First-principles data

BaTe2S (space group P-421m, #113) by SevenNet-0 (machine-learned potential) → heat of formation -0.9 eV per atom